DFT results

F₈NiY₂ (space group C2/m), (110) facet, film 16.5 angstroms in thickness by r²SCAN+rVV10 -> specific surface energy 1.3 J m⁻²
Au₄Cu (space group I4/mmm), (101) facet, film 11.3 angstroms in thickness by SOGGA -> D(E) averaged from about 0.2 eV below to about 0.2 eV above EF 0.307 states/eV per atom
Sc8Ir2Cu3AuIn2 (space group Pm) by HISS+SOC -> theoretical band gap Eg 0.0 eV
O₄SnV (space group I4₁md), (110) facet, film 4.6 angstroms in thickness by PBEsol -> D(E) averaged from about 0.2 eV below to about 0.2 eV above EF 0.216 states/eV per atom, maximum spin magnetic moment on a single atom 0.000 μB
Gd₃O₆Y (space group R3̄), N_O defect (site 2 of 2), doped with 4.17% nitrogen by PBEsol (remark: doubtful) -> lattice parameter a 9.652 Å, c-axis lattice parameter 11.37 Å, ⟨dNN⟩ (dopant site, 4-fold coordination) 2.342 Å, relative change in volume per atom 0.261 %
SrNi2Ga2, (001) film, about 9 Å thick (on the ordered crystal's own axes) by r²SCAN -> theoretical band gap Eg 0.0 eV
CoNi₄Pd₃ (space group I4/mmm), (100) facet, film 7.4 angstroms in thickness by PBEsol -> D(E) averaged from about 0.2 eV below to about 0.2 eV above EF 1.454 states/eV per atom, spin polarisation in the vicinity of the Fermi level -73.15 %, maximum spin magnetic moment on a single atom 2.026 μB
AgNiSr₃ (space group C2/m) by HSE06 (remark: doubtful: it includes the strain energy of another functional's geometry) -> E_form -0.1 eV/atom
PdCr2Te4 (space group I41/amd), Mn substituting for Cr, 1 in 8 by PET-OMat-S (machine-learned potential) -> ΔE_sub -0.2 eV
Hf4NbZn5 (space group P4/mmm), (101) surface, 9.8 Å film by r²SCAN -> mean nearest-neighbour distance 2.781 Å, geometric slab thickness excluding atomic radii 9.480 Å, closest atom–atom distance 2.729 Å
WCo4 (space group I4/m) by PBEsol -> magnetic moment per atom 0.7 Bohr magnetons per atom
ordered In₀.₁₂₅Ga₀.₈₇₅As (space group Pm), neutral In_Ga defect (site 2 of 7), 32-atom cell, μi = μi(pure element) by HSE06 (remark: doubtful: it includes the strain energy of another functional's geometry) -> energy of formation 0.3 eV
Ta4CoIr3Ge4 (space group R3m) by MACE-MPA-0 (machine-learned potential) -> transverse wave speed cT in a polycrystalline solid 1.983 km/s, elastic Debye temperature θD 252.6 K
GaInSeTi₆ (space group F4̄3m) by PBEsol -> arithmetic mean of the Voigt and Reuss shear moduli 41.98 GPa, modulus of elasticity (Hill average) 111.9 GPa, largest normal-mode wavenumber at the simulation cell's Brillouin-zone center 385.7 cm^-1, mixing enthalpy with respect to Fm3̄m Ti₆Ga₂Se and Fm3̄m Ti₆In₂Se 5.284 meV atom⁻¹, polycrystalline Poisson's ratio ν (Hill average) 0.332, aggregate compressional wave velocity VP 5.415 km/s
L12 Fe₃Ga, Ru_Ga defect, 1-in-8 replacement by PET-OMat-S (machine-learned potential) -> ΔE_sub 1.3 eV
AlF₆Fr₂Tl (space group Fm3̄m) by RS-DDH -> theoretical largest Eg near the Fermi energy 8.372 eV, theoretical highest occupied to lowest unoccupied eigenvalue gap 8.372 eV
Mg₂NiO₂S₂ (space group Cmmm) by LDA -> E_form -1.6 eV/atom
LaSc2Zn (space group P4/mmm), Lu substituting for Sc, 1 in 16 by HSEsol -> D(E) averaged from about 0.4 eV below to about 0.4 eV above EF 0.825 states/eV per atom
AgPd₅ (space group Cmmm), (010) facet, film 5.9 angstroms in thickness by rev-vdW-DF2 (remark: doubtful) -> electron work function 5.2 eV
Au₂NpSi₂ (space group I4/mmm), neutral Si_Au defect, 25-atom cell, μi = μi(pure element) by PBEsol+D3(BJ)-ATM (remark: doubtful: it includes the strain energy of another functional's geometry) -> energy of formation 0.8 eV
Ag₅Au₆Ge (space group C2/m), (010) facet, film 13.0 angstroms in thickness by r²SCAN -> mean nearest-neighbour distance 2.797 Å, geometric slab thickness excluding atomic radii 11.61 Å, closest atom–atom distance 2.615 Å
O₆ScY₃ (space group R3̄), Ge_Sc defect (site 1 of 2), 1-in-4 replacement by HSE06 -> lattice parameter a 9.432 Å, c-axis lattice parameter 10.89 Å, ⟨dNN⟩ (dopant site, 6-fold coordination) 2.085 Å, relative change in volume per atom -0.254 %
NiSn₂ (space group Pnma), (100) facet, film 10.1 angstroms in thickness by r²SCAN -> electron work function 4.4 eV
GaAl5As6 (space group P2), neutral Al vacancy (site 3 of 3), 24-atom cell, from the pure elements by PBEsol (remark: doubtful: it relaxed to a cell whose proportions differ from the given one's by over 8%) -> energy of formation 3.8 eV
RuSbAs (space group P21/c), (110) surface, 12.4 Å film by HSE06 -> theoretical band gap Eg 0.4 eV
Co₂PdPt (space group P1̄) by PBEsol+DMFT -> theoretical band gap Eg 0.0 eV
KNaSe₂Zn, (001)-oriented slab, thickness t ≈ 8 Å (ordered-cell indices), O substitution at the outermost Se sites by PBEsol -> mean nearest-neighbour distance 2.298 Å, thickness d from the bottommost to the topmost atom 5.239 Å, distance from a substituted site to the nearest host atom in the film 1.813 Å
Rh₅V (space group Cmmm), (010) facet, film 5.6 angstroms in thickness by LDA (VWN) (remark: doubtful: it includes the strain energy of another functional's geometry) -> specific surface energy 2.7 J m⁻²
MnO (space group P4₂/mmc) by WC -> D(E) averaged from about 0.4 eV below to about 0.4 eV above EF 0.534 states/eV per atom, spin polarisation in the vicinity of the Fermi level 8.12 %, maximum spin magnetic moment on a single atom 3.487 μB [measured: MnO (Fm-3m): ordered moment 5 μB (for Mn, neutron diffraction)]
Cl₃InK (space group R3̄), Pb_In defect (site 2 of 2), doped with 25% lead by SOGGA (remark: doubtful: the moment doesn't fit the electron count, so bands are partly filled on this k-mesh) -> M_tot per cell 0.557 μB, maximum spin magnetic moment on a single atom 0.171 μB
Cs2NiPo2 (space group Immm), (010) surface, 8.4 Å film by HSE12 (remark: doubtful: it includes the strain energy of another functional's geometry) -> specific surface energy 0.3 J m⁻²
fluorite-type NiSi₂ by HSE06 -> D(E) averaged from about 0.4 eV below to about 0.4 eV above EF 0.246 states/eV per atom